We ran GGA-PBEsol on Pb substituting for Sn (site 1 of 2) in BeZnSn2As4 in I-4 (1 in 10) and found that its calculated widest gap near the Fermi level is 0.269 eV and its calculated gap between filled and empty levels is 0.269 eV.

When selenium-site chlorine in RuAsSe in P21/c (substituted fraction x = 1/12) is calculated with PBEsol0, the calculated widest gap near the Fermi level is 1.475 eV, the calculated gap between filled and empty levels is 1.475 eV, the net spin moment of the cell is 1 μB and the largest spin moment on one atom is 0.390 μB.

When Hg2Zn6SeS7 in Pm (long dopant–dopant distance) is calculated with GGA-PBEsol, the calculated widest gap near the Fermi level is 1.058 eV and the calculated gap between filled and empty levels is 1.058 eV.

We ran HSE06 hybrid DFT on calcium-site scandium in CaFeO2Cl in C2/m (substituted fraction x = 1/6) (remark: not the ground state) and found that its calculated widest gap near the Fermi level is 1.616 eV, its net spin moment of the cell is 29 μB and its largest spin moment on one atom is 4.176 μB.

When a neutral Hf vacancy (next to 4 S and 2 Se) in a sheet of Hf5S8Se2 (30-atom cell) is calculated with HSE12s (remark: doubtful: the moment doesn't fit the electron count, so bands are partly filled on this k-mesh), the calculated widest gap near the Fermi level is 0.986 eV, the calculated gap between filled and empty levels is 0.000 eV, the net spin moment of the cell is 1 μB and the largest spin moment on one atom is 0.509 μB.

We ran GGA-PBEsol on a neutral lithium interstitial defect in rubidium copper trichloride (RbCuCl3) in C2/c (40-atom supercell) (remark: doubtful: the moment doesn't fit the electron count, so bands are partly filled on this k-mesh) and found that its calculated widest gap near the Fermi level is 2.971 eV and its calculated gap between filled and empty levels is 0.000 eV.

When oxygen-site sulfur (site 2 of 3) in RbTaP2O8 in C2/m (substituted fraction x = 1/24) is calculated with HSE06 hybrid DFT, the calculated widest gap near the Fermi level is 3.782 eV and the calculated gap between filled and empty levels is 3.782 eV.

When AgZn2GaO4 in I-42m is calculated with HSE06 hybrid DFT, the calculated widest gap near the Fermi level is 1.634 eV and the calculated gap between filled and empty levels is 1.634 eV.